Computed values

Calculations on Fe on Cd's site in Mg3CdTe4 [P-43m] (an ordered alloy) with r²SCAN+rVV10 yield a Fe–Te nearest-neighbour bond length for charge 0 of 2.68 angstrom, a distance of the Fe atom from the lattice site, charge 0 of 0.01 angstrom, a Fe–Te nearest-neighbour bond length for charge -1 of 2.66 angstrom and a distance of the Fe atom from the lattice site, charge -1 of 0.01 angstrom.